Computed values

We ran detailed balance with unit sticking on r²SCAN+rVV10//rev-vdW-DF2 on CH3Cl on Rh(111) (remark: the same calculation in rev-vdW-DF2 missed its lab check on binding energies; the slab's lower magnetic state isn't used) and found that its log10 of the desorption rate constant in s⁻¹ at 200 °C is 7.6, its log10 of the desorption rate constant in s⁻¹ at 300 °C is 8.8 and its log10 of the desorption rate constant in s⁻¹ at 400 °C is 9.7. When PF3 on Ru(0001) is calculated with detailed balance with unit sticking on RPBE//rev-vdW-DF2 (remark: the same calculation in rev-vdW-DF2 missed its lab check on binding energies), the log10 of the desorption rate constant in s⁻¹ at 200 °C is 4.6, the log10 of the desorption rate constant in s⁻¹ at 300 °C is 6.6 and the log10 of the desorption rate constant in s⁻¹ at 400 °C is 8.0. When MoI3 on Mo(321) is calculated with detailed balance with unit sticking on r²SCAN+rVV10//rev-vdW-DF2 (remark: the same calculation in rev-vdW-DF2 missed its lab check on binding energies; a bond is so stretched that an adsorbate may be little more than its pieces; some starts fell apart, so it may be short-lived), the log10 of the desorption rate constant in s⁻¹ at 200 °C is -71.2, the log10 of the desorption rate constant in s⁻¹ at 300 °C is -55.6 and the log10 of the desorption rate constant in s⁻¹ at 400 °C is -44.7. We ran detailed balance with unit sticking on r²SCAN+rVV10//rev-vdW-DF2 on the Si-terminated C49-TiSi2(021) slab (cell edges a < c < b) with adsorbed Si2Cl6 (remark: the same calculation in rev-vdW-DF2 missed its lab check on binding energies) and found that its log10 of the desorption rate constant in s⁻¹ at 200 °C is 12.5, its log10 of the desorption rate constant in s⁻¹ at 300 °C is 13.2 and its log10 of the desorption rate constant in s⁻¹ at 400 °C is 13.7. When the cyclic adsorbate CH2CH2CH2CH2CH2CH2 on the Si termination of TiSi(210) (lattice constants a > c > b) is calculated with detailed balance with unit sticking on rev-vdW-DF2 (remark: this method missed its lab check on binding energies), the log10 of the desorption rate constant in s⁻¹ at 200 °C is 9.8, the log10 of the desorption rate constant in s⁻¹ at 300 °C is 10.7 and the log10 of the desorption rate constant in s⁻¹ at 400 °C is 11.4. We ran detailed balance with unit sticking on r²SCAN+rVV10//rev-vdW-DF2 on N2 adsorbed on the Al/Co termination of CoAl(110) (remark: the same calculation in rev-vdW-DF2 missed its lab check on binding energies; the slab's lower magnetic state isn't used) and found that its log10 of the desorption rate constant in s⁻¹ at 200 °C is 4.9, its log10 of the desorption rate constant in s⁻¹ at 300 °C is 6.7 and its log10 of the desorption rate constant in s⁻¹ at 400 °C is 8.0. We ran detailed balance with unit sticking on RPBE//rev-vdW-DF2 on HCHO adsorbed on the Co/Si termination of CoSi(100) (remark: the same calculation in rev-vdW-DF2 missed its lab check on binding energies) and found that its log10 of the desorption rate constant in s⁻¹ at 200 °C is 9.2, its log10 of the desorption rate constant in s⁻¹ at 300 °C is 10.5 and its log10 of the desorption rate constant in s⁻¹ at 400 °C is 11.4. When SiO adsorbed on tetragonal MoSi2(110) with mixed Mo/Si termination is calculated with detailed balance with unit sticking on optB88-vdW//rev-vdW-DF2 (remark: the same calculation in rev-vdW-DF2 missed its lab check on binding energies), the log10 of the desorption rate constant in s⁻¹ at 200 °C is -7.4, the log10 of the desorption rate constant in s⁻¹ at 300 °C is -3.2 and the log10 of the desorption rate constant in s⁻¹ at 400 °C is -0.3.